First-principles data

We ran r2SCAN on BiNbO4 (space group Pnna) and found that its position of the hole polaron level relative to the valence band edge is 1.36 eV and its self-trapped hole (STH) binding energy is 0.33 eV.
When Nb3VS6 (space group P6322) is calculated with r2SCAN, the modulus of rigidity is 75 GPa and the Young modulus is 180 GPa.
We ran PET-MAD, by classical dynamics on Rh10GeAs4 (space group R-3m) (temperature: 1600) and found that its average coefficient of linear thermal expansion between 300 K and 1600 K from MD simulations using a universal machine-learning potential is 11.8 10⁻⁶/K.
We ran r2SCAN on a neutral sulfur-site vacancy (VS) in AgZn₃InS₅ (silver zinc indium sulfide) (space group P1) (S-rich) and found that its E_form is 2.50 eV.
We ran G0W0 from r2SCAN (with r2SCAN's spin-orbit coupling added) on K2TeSe3 (space group P21/c) and found that its minimum vertical band gap from one-shot GW with spin-orbit coupling is 3.37 eV and its lowest direct bandgap relative to the fundamental bandgap (one-shot GW with spin-orbit interaction) is 0.07 eV.
When La₂Zn₆Si₃ (lanthanum zinc silicide) (space group P6̄2m) is calculated with r2SCAN, the K_0 is 87 GPa.
When Gd3InN (space group Pm-3m) is calculated with r2SCAN, the modulus of rigidity is 60 GPa and the Young modulus is 146 GPa.
We ran the study of doping limits (r2SCAN, against HSE06's band edges) on CdBeS₂ (cadmium beryllium sulfide) (space group I4̄2d) and found that its p-type pinning level E_pin − E_VBM is -0.13 eV, its CBM energy minus n-type Fermi-level pinning energy is 0.43 eV and its larger of the doping-limit offsets E_C − E_lim(n) and E_lim(p) − E_V is 0.43 eV.
When intermetallic YbSn (space group P4/mmm) is calculated with r2SCAN, the K_0 is 51 GPa.
We ran r2SCAN on Sc₂Zr₃N₄ (scandium zirconium nitride) (space group C2/m) and found that its modulus of rigidity is 131 GPa and its Young modulus is 322 GPa.
When La₃Ni₄P₄O₂ (space group I4/mmm) is calculated with r2SCAN, the E_form is -1.71 eV/atom.
We ran the study of doping limits (r2SCAN+rVV10, against HSE06's band edges) on Sr2BiH (space group P4/nmm) and found that its CBM energy minus n-type Fermi-level pinning energy is -0.21 eV, its p-type pinning level E_pin − E_VBM is 0.15 eV and its larger of the doping-limit offsets E_C − E_lim(n) and E_lim(p) − E_V is 0.15 eV.